Crystal; Symmetry; Case; observed; Method; Conduction band minimum below the vacuum level [eV]
ReSr2LiN4; P2_1/m; (001) slab, Sr termination above N, from the bulk band edges; -; r²SCAN; 0.97
chalcopyrite Ga2SbAs; -; (101) slab, a half-occupied layer of Ga termination above Sb, from the bulk band edges; -; r2SCAN+rVV10; 4.11
Na3NiH5; Cmcm; (111) surface, ending in Na over Na, from the bulk band edges; -; HSE06; 1.14
NbP2S8; P-4n2; (101) slab, 2 S termination above S, S, S, P (out of PS) and S, from the bulk band edges; -; HSE06; 4.17
RbVO2(SeO4)·3H2O; P2_1; (001) slab, O termination above H, from the bulk band edges; -; r²SCAN; 4.28
Li3GaB2O6; P-1; (011) slab, Li termination above LiO2, from the bulk band edges; -; r²SCAN; 1.56
Nb6NaO15F; Amm2; (010) slab, Nb2O3 termination above O, from the bulk band edges; -; r²SCAN; 5.92
melilite-type V2ZnNa2O7; -; (101) slab, O (out of 3 O) termination above Na, 2 O (out of 3 O) and V, from the bulk band edges; -; r²SCAN; 4.20
3C-carborundum; F-43m; (100) slab, Si termination above C, from the bulk band edges; SiC (3C, F-43m): electron affinity 3.8 eV; HSE06; 4.58
BiGdO4; P2_1/c; (001) slab, O termination above GdO, from the bulk band edges; -; r²SCAN; 5.21
ZnSiAsP; I212121; (011) surface, ending in half a plane of As over Zn, from the bulk band edges; -; r²SCAN; 3.50
Pb3O4; P42/mbc; (110) surface, ending in Pb over O, from the bulk band edges; -; r²SCAN; 3.48
C16H10N4O8Zn2; P2_1/c; (10-1) slab, 2 O (out of H2O4) termination above a half-occupied layer of C, H2O2 (out of H2O4) and CN, from the bulk band edges; -; r2SCAN+rVV10; 3.98
C12H10MgO5S; C2/c; (021) surface, ending in 2 H over half a plane of H2O2 and C2HO, from the bulk band edges; -; HSE06; 2.12
InCuSiTe4; I-4; (001) slab, Si termination above 2 Te, from the bulk band edges; -; HSE06; 3.92
Tl6SCl4; P4/mnc; (100) surface, ending in Tl (out of TlCl2) over 2 Cl (out of TlCl2) and Tl, from the bulk band edges; -; HSE06; 2.71